At the DFT (PBE) level, cubic BaFeO3 shows a density of 6.50 g/cm^3, a signed distance to the hull of all other phases (positive above) of 113 meV/atom, an atomisation energy per atom of 5.14 eV per atom and a DOS at EF of 0.23 per eV per atom. Measurements on BaFeO3 (perovskite type) find a density of 6.303 g/cm³ (X-ray cell volume). According to DFT (PBE), Ta6GeTe2 (I4/mmm) has a density of 12.52 g/cm^3, an atomisation energy per atom of 6.58 eV per atom and a DOS at EF of 0.69 per eV per atom. At the r2SCAN+rVV10 level, LuRh(BO3)2 (R-3, no. 148) shows a density of 6.53 g/cm^3, a signed distance to the hull of all other phases (positive above) of 32 meV/atom and an atomisation energy per atom of 6.58 eV per atom. At the rev-vdW-DF2 level, LaHCl (R-3m, no. 166) shows a density of 4.39 g/cm^3, a signed distance to the hull of all other phases (positive above) of -20 meV/atom and a DOS at EF of 0.19 per eV per atom. At the r2SCAN meta-GGA level, Tl2MgO4 (Fd-3m, no. 227) shows a density of 8.41 g/cm^3, a signed distance to the hull of all other phases (positive above) of 86 meV/atom and an atomisation energy per atom of 3.79 eV per atom. According to DFT (PBE), KYbH3 (Pnma, no. 62) has a density of 4.08 g/cm^3, a signed distance to the hull of all other phases (positive above) of 92 meV/atom, an atomisation energy per atom of 2.21 eV per atom and a DOS at EF of 0.41 per eV per atom. At the r2SCAN+rVV10 level, CsCdI3 (R-3m, no. 166) shows a density of 4.98 g/cm^3, a signed distance to the hull of all other phases (positive above) of 18 meV/atom and an atomisation energy per atom of 2.43 eV per atom. According to r2SCAN meta-GGA, La13Mn2Cu2Ag2 (Immm, no. 71) has a density of 6.23 g/cm^3, a signed distance to the hull of all other phases (positive above) of 80 meV/atom, an atomisation energy per atom of 3.76 eV per atom and a DOS at EF of 1.17 per eV per atom.